First-principles data

crystal	symmetry	system	theory	result
TaNbC2	P-6m2, No. 187	-	PET-OMat-S (machine-learned potential)	frequency of the lowest Γ-point optical mode (negative values denote imaginary frequencies) 123.9 cm⁻¹
TaV2MoO6	R3, No. 146	-0.5% uniaxial strain along [0001]	PBE	volume 10.6 Å³ per atom
GdPm4Al15	R-3m, No. 166	-	PBE+U	volume 20.3 Å³ per atom
Ge4P2BrCl	-	sheet, +1.5% uniaxial strain in its plane, at right angles to a shortest lattice vector	PBEsol	cell parameter a 3.693 Å; lattice parameter b 4.495 Å; average distance from each atom to its closest neighbor 2.462 Å; thickness d from the bottommost to the topmost atom 8.300 Å; shortest P–neighbor distance in the first coordination shell 2.397 Å; longest P bond length in the first coordination shell 2.466 Å